DFT results

Task: estimate the DD-PBE0 result for an O vacancy in amorphous In-Nb oxide (In:Nb = 5:1) (12 sampled sites that can trap electrons, Fermi level at the conduction band minimum) (remark: a learned potential made the glass; not checked against measurements; single trapped electrons weren't searched, and may be lower in hybrids).
Answer: share of sites whose stable charge is +2 50 % and share of sites whose stable charge is 0 50 %